Task: estimate the r2SCAN+U fit to orders, mean field result for manganous oxide [Pbca] (transition: Néel).
Answer: mean-field Néel temperature T_N from energy mapping 349 K

Task: estimate the r2SCAN+U result for dichromium pentoxide [C2/c].
Answer: mass density 3.49 g/cm³, energy above the convex hull of competing phases 54 meV/atom and D(EF) 0.05 per eV per atom

Task: estimate the r2SCAN result for Cs2AgAsBr6 [Fm-3m].
Answer: net magnetization 0.00 Bohr magnetons per atom

Task: estimate the r2SCAN result for VWN2 [P63/mmc] (no spin).
Answer: bulk modulus K 365 GPa

Task: estimate the HSE06 result for HfZr2O5Te [Pmmn].
Answer: calculated smallest direct band-gap energy Eg,dir 1.74 eV

Task: estimate the r2SCAN result for BiAu3S3 [R3c].
Answer: mass density 9.12 g/cm³, energy above the convex hull of competing phases 21 meV/atom and crystal binding energy relative to isolated atoms 3.26 eV atom⁻¹

Q: What does r2SCAN+rVV10 give for AgHgCl4 [P21/c]?
A: The average volume per atom is 25.0 Å3/atom.

Q: What does r2SCAN give for Sc2Fe3Al [P63/mmc]?
A: The formation energy per atom is -0.26 eV atom⁻¹.